Computed values

We ran r2SCAN on HSE06 geometries on an Os_Al center in wurtzite aluminum nitride (P6₃mc, #186) (charge -1, spin 1, about C3v symmetry, nucleus: N with 3 Al at 1.87 Å and 1 Os at 2.17 Å, 2.17 Å from the atom with the most spin) (remark: in a test radical the isotropic part was over 25% off the all-electron value) and found that its a_iso(¹⁴N) is -0.23 MHz and its dipolar hyperfine coupling T of ¹⁴N (A∥ = A_iso + 2T) is -0.51 MHz.